DFT results

* orthorhombic NiO5Te2 (Pnma): r2SCAN+U net magnetization 0.00 μ_B/atom
* HfV2O5 (P21/c): r2SCAN+U net magnetization 0.00 μ_B/atom
* tetragonal Co2Ru2SbSc2Sn (P4mm): r²SCAN net magnetization 0.00 μ_B/atom
* trigonal As4Ca2Cu2FeZn (P3m1): r²SCAN net magnetization 0.00 μ_B/atom
* CaCeMnFeO6 (P21): r²SCAN (remark: the magnetic order is undecided) net magnetization 0.00 μ_B/atom
* orthorhombic BC2Sr (Pnma): r2SCAN+rVV10 net magnetization 0.00 μ_B/atom
* MgPd5P4 (I4/mcm): r2SCAN+rVV10 net magnetization 0.00 μ_B/atom
* tetragonal Mn2N5Ti3 (I4/mmm): r²SCAN net magnetization 0.00 μ_B/atom